Formula & Symmetry & Functional & Result \\
\hline
Ru2CeB2 & Fddd & r2SCAN meta-GGA & mean Bader basin volume (Ce) 19.6 Å³; mean Bader basin volume (Ru) 17.2 Å³; mean Bader basin volume (B) 9.7 Å³ \\
Mg$_4$NiPt$_5$ & No. 123 & r2SCAN meta-GGA & mean Bader basin volume (Mg) 5.1 Å³; mean Bader basin volume (Ni) 9.9 Å³; mean Bader basin volume (Pt) 23.9 Å³ \\
La$_2$Ni$_3$CuSn$_4$ & No. 115 & r2SCAN meta-GGA & mean Bader basin volume (La) 22.6 Å³; mean Bader basin volume (Ni) 17.0 Å³; mean Bader basin volume (Cu) 16.3 Å³; mean Bader basin volume (Sn) 23.3 Å³ \\
TiMn$_2$Pt$_3$ & No. 65 & r2SCAN meta-GGA & mean Bader basin volume (Ti) 9.4 Å³; mean Bader basin volume (Mn) 10.5 Å³; mean Bader basin volume (Pt) 19.8 Å³ \\
SrTeSe$_2$ & No. 6 & r2SCAN+rVV10 & mean Bader basin volume (Sr) 19.8 Å³; mean Bader basin volume (Te) 33.0 Å³; mean Bader basin volume (Se) 34.3 Å³ \\
Y$_{11}$Rh$_4$Zn$_9$ & No. 65 & r2SCAN meta-GGA & mean Bader basin volume (Y) 16.7 Å³; mean Bader basin volume (Rh) 25.6 Å³; mean Bader basin volume (Zn) 25.4 Å³ \\
Tl3Sn2TaS6 & C2/m & r2SCAN+rVV10 & mean Bader basin volume (Tl) 28.7 Å³; mean Bader basin volume (Sn) 20.7 Å³; mean Bader basin volume (Ta) 12.7 Å³; mean Bader basin volume (S) 25.7 Å³ \\
PtCu$_4$Ag & No. 2 & r2SCAN meta-GGA & mean Bader basin volume (Pt) 18.1 Å³; mean Bader basin volume (Cu) 11.5 Å³; mean Bader basin volume (Ag) 15.1 Å³ \\
HgC12N6H8Br2 & P-1 & r2SCAN+rVV10 & mean Bader basin volume (Hg) 22.9 Å³; mean Bader basin volume (C) 9.5 Å³; mean Bader basin volume (N) 13.7 Å³; mean Bader basin volume (H) 6.6 Å³; mean Bader basin volume (Br) 38.3 Å³ \\
Zr$_4$RhPd$_3$ & No. 6 & r2SCAN meta-GGA & mean Bader basin volume (Zr) 14.6 Å³; mean Bader basin volume (Rh) 23.5 Å³; mean Bader basin volume (Pd) 22.8 Å³ \\
HfTiFe$_2$ & No. 225 & r2SCAN meta-GGA & mean Bader basin volume (Hf) 13.1 Å³; mean Bader basin volume (Ti) 9.8 Å³; mean Bader basin volume (Fe) 16.5 Å³ \\
Ca$_3$ScMg$_4$ & No. 123 & r2SCAN meta-GGA & mean Bader basin volume (Ca) 18.1 Å³; mean Bader basin volume (Sc) 21.0 Å³; mean Bader basin volume (Mg) 39.3 Å³ \\
AmTl$_9$Po$_6$ & No. 87 & r2SCAN+rVV10 & mean Bader basin volume (Am) 24.5 Å³; mean Bader basin volume (Tl) 30.1 Å³; mean Bader basin volume (Po) 41.2 Å³ \\
La$_6$PtAu$_5$ & No. 71 & r2SCAN meta-GGA & mean Bader basin volume (La) 22.3 Å³; mean Bader basin volume (Pt) 30.9 Å³; mean Bader basin volume (Au) 30.3 Å³ \\
Fr$_2$ZnSe$_2$ & No. 72 & r2SCAN+rVV10 & mean Bader basin volume (Fr) 44.1 Å³; mean Bader basin volume (Zn) 13.9 Å³; mean Bader basin volume (Se) 39.7 Å³ \\
cubic zirconium oxysulfide & - & r2SCAN meta-GGA & mean Bader basin volume (Zr) 11.2 Å³; mean Bader basin volume (O) 12.1 Å³; mean Bader basin volume (S) 23.5 Å³ \\
C$_{15}$H$_9$BrMnN$_3$O$_3$ & No. 2 & r2SCAN+rVV10 & mean Bader basin volume (Mn) 8.3 Å³; mean Bader basin volume (C) 10.0 Å³; mean Bader basin volume (O) 20.5 Å³; mean Bader basin volume (N) 12.8 Å³; mean Bader basin volume (H) 6.1 Å³; mean Bader basin volume (Br) 38.1 Å³ \\
La$_3$Au$_8$In$_3$ & No. 71 & r2SCAN meta-GGA & mean Bader basin volume (La) 22.3 Å³; mean Bader basin volume (Au) 24.1 Å³; mean Bader basin volume (In) 20.4 Å³ \\
K$_2$PaNpS$_4$ & No. 10 & r2SCAN+rVV10 & mean Bader basin volume (K) 20.6 Å³; mean Bader basin volume (Pa) 21.5 Å³; mean Bader basin volume (Np) 21.5 Å³; mean Bader basin volume (S) 31.6 Å³ \\
Co$_2$ZnAl & No. 123 & r2SCAN meta-GGA & mean Bader basin volume (Co) 14.9 Å³; mean Bader basin volume (Zn) 11.2 Å³; mean Bader basin volume (Al) 5.1 Å³ \\
Ba$_3$CaAu$_4$ & No. 123 & r2SCAN meta-GGA & mean Bader basin volume (Ba) 27.1 Å³; mean Bader basin volume (Ca) 14.2 Å³; mean Bader basin volume (Au) 35.2 Å³ \\
Nb$_2$Pd & No. 69 & r2SCAN meta-GGA & mean Bader basin volume (Nb) 16.2 Å³; mean Bader basin volume (Pd) 18.0 Å³ \\
Ta$_4$GaC$_3$ & No. 194 & r2SCAN meta-GGA & mean Bader basin volume (Ta) 12.2 Å³; mean Bader basin volume (Ga) 18.8 Å³; mean Bader basin volume (C) 11.2 Å³ \\
BaAgScSeS$_2$ & No. 63 & r2SCAN meta-GGA & mean Bader basin volume (Ag) 18.6 Å³; mean Bader basin volume (Ba) 26.5 Å³; mean Bader basin volume (Sc) 11.0 Å³; mean Bader basin volume (Se) 28.5 Å³; mean Bader basin volume (S) 29.8 Å³ \\